Simulation summary

LAK on r²SCAN geometries predicts that an In atom (neighbours O at 2.06, 2.09, 2.10, 2.15 and 2.28 Å; nearest metal Zn at 2.66 Å; 4.02 Å from the defect) at an O vacancy with one H 2.8 Å away (charge 0; as H on metal; the missing O was bonded to 2 In, 1 Ga and 1 Zn; the metals nearest to the vacant site are In at 1.2 Å, Zn at 1.9 Å, Ga at 2.5 Å, In at 3.2 Å and Zn at 3.4 Å) in amorphous In-Ga-Zn oxide (In:Ga:Zn = 1:3:6) (remark: a learned potential made the glass; it may ionize in a larger cell; this form is never the stable one in HSE06) has an integrated s spin density within the atom's PAW sphere of 0.004 electrons, a p contribution to the atom's net spin in its projector augmented-wave (PAW) sphere of 0.001 electrons and a spin-up minus spin-down d occupation in the atom's PAW sphere of 0.001 electrons. HSE06 predicts that La on Al's site in α-Al2O3 (R-3c) (net spin 2 μB at charge +2 and 1 μB at charge +1) (remark: such energies were too low in their lab check) has a vertical transition energy for radiative electron capture, initial charge state +2 of 6.24 eV and a vertical photoionisation energy for hole release from charge state +2 of 1.87 eV. TASK on r²SCAN geometries predicts that rutile GeO2 (P42/mnm) with Zr on 6.25% of the Ge sites (2.2×10²¹ cm⁻³) (periodic array of neutral dopants, at the undoped r2SCAN lattice, no spin-orbit coupling) (remark: the same calculation in HSE06 missed its lab check) has a theoretical dopant-induced band-gap change ΔEg between host-derived band edges of 0.340 eV. r²SCAN with semicore states predicts that a Zn atom (bonded to 4 O at 1.93 to 2.02 Å) in amorphous phase of In-Ga-Zn-O with 1:1:4 cation stoichiometry (pristine, quenched model 6) (remark: such values missed their lab check; a learned potential made the glass) has a nuclear quadrupole coupling constant C_Q of ⁶⁷Zn of 12.5 MHz.